Computed values

At the PBE level, orthorhombic Ba(OH)₂·H₂O [Pmc2₁] shows a formation energy from the elements of -1.47 eV per atom. Experiment gives Ba(OH)2(H2O) (phase not stated) a formation enthalpy of -299 kcal/mol (298 K).
According to PBE, NaBi3S5 [C2/m] has a formation energy from the elements of -0.54 eV per atom.
According to r2SCAN, tetragonal Pd₂K₃F₁₂ [P4̄m2] has a formation energy from the elements of -2.05 eV per atom.
According to r2SCAN, B2 RuTa [Pm3̄m] has a formation energy from the elements of -0.33 eV per atom.
According to r2SCAN, Cs4LiNi3O8 [Amm2] has a formation energy from the elements of -1.25 eV per atom.
According to r²SCAN+rVV10, tetragonal Sn₂InI₅ [I4/mcm] has a formation energy from the elements of -0.51 eV per atom.
At the r²SCAN+U level, monoclinic RuFeO₃ [Pc] shows a formation energy from the elements of -1.30 eV per atom.
According to r2SCAN, orthorhombic AcSCl [Pnma] has a formation energy from the elements of -2.69 eV per atom.